Calculated properties

* wurtzite gallium mononitride in P63mc, Pb-for-Ga substitution, charge +1, no free-carrier scattering, 1e20 defects/cm³, averaged over directions: PBEsol (partly with r²SCAN force constants) + T-matrix and Boltzmann transport (remark: the same calculation in r2SCAN missed its lab check on dopants that give free carriers; the defect's scattering is probably a little low; from a small supercell, whose images affect the defect strongly) lattice contribution to the thermal conductivity at 200 K 127 W/(m K), lattice contribution to the thermal conductivity at 400 K 77.1 W/(m K), lattice contribution to the thermal conductivity at 600 K 56.7 W/(m K)
* C in Fd-3m, Ba on C's site, neutral, 1e20 defects/cm³: r²SCAN + T-matrix and Boltzmann transport (remark: this method missed its lab check) lattice contribution to the thermal conductivity at 200 K 514 W/(m K), lattice contribution to the thermal conductivity at 400 K 334 W/(m K), lattice contribution to the thermal conductivity at 600 K 309 W/(m K)
* wurtzite aluminium nitride in P63mc, Sn-for-Al substitution, charge +1, no free-carrier scattering, 1e20 defects/cm³, averaged over directions: HSE06 (partly with r²SCAN force constants) + T-matrix and Boltzmann transport (remark: the same calculation in r2SCAN missed its lab check on dopants that give free carriers; the defect's scattering is probably a little low) lattice contribution to the thermal conductivity at 200 K 186 W/(m K), lattice contribution to the thermal conductivity at 400 K 109 W/(m K), lattice contribution to the thermal conductivity at 600 K 77.8 W/(m K)
* β-trisilicon tetranitride, Fe-for-Si substitution, charge -2, 4 unpaired electrons, no free-carrier scattering, 1e20 defects/cm³, averaged over directions: PBEsol (partly with r²SCAN force constants) + T-matrix and Boltzmann transport (remark: the same calculation in r2SCAN missed its lab check on dopants that give free carriers; the defect's scattering is probably a little low; leaves out scattering by the defect's spin or reorientation; may not be converged in the phonon mesh; this method makes the pure crystal's conductivity far too high; sensitive to a small gap between the defect's levels) lattice contribution to the thermal conductivity at 200 K 79.4 W/(m K), lattice contribution to the thermal conductivity at 400 K 47.4 W/(m K), lattice contribution to the thermal conductivity at 600 K 35.2 W/(m K)
* α-Al2O3 in R-3c, As on Al's site, charge -2, As relaxed off the site, no free-carrier scattering, 1e20 defects/cm³, averaged over directions: r²SCAN + T-matrix and Boltzmann transport (remark: this method missed its lab check on dopants that give free carriers; the defect's scattering is probably a little low) lattice contribution to the thermal conductivity at 200 K 40.3 W/(m K), lattice contribution to the thermal conductivity at 400 K 19.6 W/(m K), lattice contribution to the thermal conductivity at 600 K 13.8 W/(m K)
* periclase (magnesium monoxide), Zn interstitial, charge +2, no free-carrier scattering, 1e20 defects/cm³: r²SCAN + T-matrix and Boltzmann transport (remark: this method missed its lab check on dopants that give free carriers; the defect's scattering is probably a little low) lattice contribution to the thermal conductivity at 200 K 41.7 W/(m K), lattice contribution to the thermal conductivity at 400 K 25.4 W/(m K), lattice contribution to the thermal conductivity at 600 K 17.9 W/(m K)
* 4H-carborundum, F-for-C substitution, 4H polytype, hexagonal (h) C site, charge -1, F relaxed off the site, no free-carrier scattering, 1e20 defects/cm³, averaged over directions: PBEsol (partly with r²SCAN force constants) + T-matrix and Boltzmann transport (remark: the same calculation in r2SCAN missed its lab check on dopants that give free carriers; the defect's scattering is probably a little low; from a small supercell, whose images affect the defect strongly) lattice contribution to the thermal conductivity at 200 K 237 W/(m K), lattice contribution to the thermal conductivity at 400 K 109 W/(m K), lattice contribution to the thermal conductivity at 600 K 76.3 W/(m K)
* diamond cubic elemental silicon, N interstitial, charge +1, no free-carrier scattering, 1e20 defects/cm³: HSE06 (partly with r²SCAN force constants) + T-matrix and Boltzmann transport (remark: the same calculation in r2SCAN missed its lab check on dopants that give free carriers; from a small supercell, whose images affect the defect strongly) lattice contribution to the thermal conductivity at 200 K 113 W/(m K), lattice contribution to the thermal conductivity at 400 K 62.4 W/(m K), lattice contribution to the thermal conductivity at 600 K 44.6 W/(m K)
* ZnInGaO4 in R3m, Ca on Ga's site, ordered model, charge -1, no free-carrier scattering, 1e20 defects/cm³, averaged over directions: PBEsol (partly with r²SCAN force constants) + T-matrix and Boltzmann transport (remark: the same calculation in r2SCAN missed its lab check on dopants that give free carriers; the defect's scattering is probably a little low; the real, disordered material conducts heat much less well) lattice contribution to the thermal conductivity at 200 K 34.5 W/(m K), lattice contribution to the thermal conductivity at 400 K 14.9 W/(m K), lattice contribution to the thermal conductivity at 600 K 9.48 W/(m K)
* ZB gallium monoarsenide, Si-for-Ga substitution, charge +1, no free-carrier scattering, 1e20 defects/cm³: PBEsol (partly with r²SCAN force constants) + T-matrix and Boltzmann transport (remark: the same calculation in r2SCAN missed its lab check on dopants that give free carriers; the defect's scattering is probably a little low) lattice contribution to the thermal conductivity at 200 K 46.7 W/(m K), lattice contribution to the thermal conductivity at 400 K 22.6 W/(m K), lattice contribution to the thermal conductivity at 600 K 14.5 W/(m K)
* beta-Ga2O3 in C2/m, Y on Ga's site, octahedral Ga site, neutral, 1e20 defects/cm³, averaged over directions: r²SCAN + T-matrix and Boltzmann transport (remark: this method missed its lab check) lattice contribution to the thermal conductivity at 200 K 23.3 W/(m K), lattice contribution to the thermal conductivity at 400 K 11.4 W/(m K), lattice contribution to the thermal conductivity at 600 K 7.73 W/(m K)
* cubic boron monoarsenide in F-43m, Zr-for-B substitution, charge +1, Zr relaxed off the site, no free-carrier scattering, 1e20 defects/cm³: PBEsol (partly with r²SCAN force constants) + T-matrix and Boltzmann transport (remark: the same calculation in r2SCAN missed its lab check on dopants that give free carriers; from a small supercell, whose images affect the defect strongly) lattice contribution to the thermal conductivity at 200 K 134 W/(m K), lattice contribution to the thermal conductivity at 400 K 81.1 W/(m K), lattice contribution to the thermal conductivity at 600 K 64.3 W/(m K)
* zinc-blende indium monoarsenide, Be-for-In substitution, charge -1, no free-carrier scattering, 1e20 defects/cm³: HSE06 (partly with r²SCAN force constants) + T-matrix and Boltzmann transport (remark: the same calculation in r2SCAN missed its lab check on dopants that give free carriers; the defect's scattering is probably a little low) lattice contribution to the thermal conductivity at 200 K 27.2 W/(m K), lattice contribution to the thermal conductivity at 400 K 14.4 W/(m K), lattice contribution to the thermal conductivity at 600 K 9.49 W/(m K)
* bixbyite In2O3 in Ia-3, Ti on In's site, C2-symmetric In site, charge +1, no free-carrier scattering, 1e20 defects/cm³: r²SCAN + T-matrix and Boltzmann transport (remark: this method missed its lab check on dopants that give free carriers; the defect's scattering is probably a little low) lattice contribution to the thermal conductivity at 200 K 21.1 W/(m K), lattice contribution to the thermal conductivity at 400 K 9.26 W/(m K), lattice contribution to the thermal conductivity at 600 K 6.18 W/(m K)
* zinc-blende GeSi in F-43m, Ru on Si's site, ordered model, neutral, 1e20 defects/cm³: r²SCAN + T-matrix and Boltzmann transport (remark: this method missed its lab check; the real, disordered material conducts heat much less well) lattice contribution to the thermal conductivity at 200 K 77.2 W/(m K), lattice contribution to the thermal conductivity at 400 K 44.5 W/(m K), lattice contribution to the thermal conductivity at 600 K 33.1 W/(m K)
* monoclinic HfO2 in P21/c, vacancy on O's site, threefold O site, charge +2, no free-carrier scattering, 1e20 defects/cm³, averaged over directions: HSE06 (partly with r²SCAN force constants) + T-matrix and Boltzmann transport (remark: the same calculation in r2SCAN missed its lab check on dopants that give free carriers; the defect's scattering is probably a little low; the host's anharmonic force constants fit less well than usual; a lower structure may have been missed; this charge state may not be the stable one) lattice contribution to the thermal conductivity at 200 K 15.8 W/(m K), lattice contribution to the thermal conductivity at 400 K 8.25 W/(m K), lattice contribution to the thermal conductivity at 600 K 5.79 W/(m K)
* zinc-blende indium monophosphide, Cl-for-P substitution, charge +2, no free-carrier scattering, 1e20 defects/cm³: HSE06 (partly with r²SCAN force constants) + T-matrix and Boltzmann transport (remark: the same calculation in r2SCAN missed its lab check on dopants that give free carriers; the defect's scattering is probably a little low) lattice contribution to the thermal conductivity at 200 K 28.5 W/(m K), lattice contribution to the thermal conductivity at 400 K 16.4 W/(m K), lattice contribution to the thermal conductivity at 600 K 11.8 W/(m K)
* diamond-cubic germanium, substitutional Mo, neutral, 2 unpaired electrons, 1e20 defects/cm³: r²SCAN + T-matrix and Boltzmann transport (remark: this method missed its lab check; leaves out scattering by the defect's spin or reorientation) lattice contribution to the thermal conductivity at 200 K 58.8 W/(m K), lattice contribution to the thermal conductivity at 400 K 31.9 W/(m K), lattice contribution to the thermal conductivity at 600 K 22.0 W/(m K)
* cubic aluminium antimonide in F-43m, Zn-for-Al substitution, charge -1, no free-carrier scattering, 1e20 defects/cm³: r²SCAN + T-matrix and Boltzmann transport (remark: this method missed its lab check on dopants that give free carriers; the defect's scattering is probably a little low) lattice contribution to the thermal conductivity at 200 K 57.1 W/(m K), lattice contribution to the thermal conductivity at 400 K 30.4 W/(m K), lattice contribution to the thermal conductivity at 600 K 20.1 W/(m K)